Simulation summary

optB86b-vdW run on bilayer WSi₂N₄ with parallel layers, slid halfway from AbBcBbA BcCaCcB toward AbBcBbA CaAbAaC stacking, under a vertical pressure of 2 GPa, sites lettered from the bottom, anions in capitals (remark: not checked against measurements) finished: energy (enthalpy) relative to AbBcBbA BcCaCcB stacking = 19.03 meV per unit cell, interlayer spacing d (between the facing atomic planes) = 2.902 Å
DFT (LDA) run on parallel bilayer of MoSi2N4 in AbBcBbA AbBcBbA stacking, under a vertical pressure of 2 GPa, sites lettered from the bottom, anions in capitals (remark: not checked against measurements) finished: energy (enthalpy) relative to AbBcBbA BcCaCcB stacking = 88.41 meV per unit cell, interlayer spacing d (between the facing atomic planes) = 3.278 Å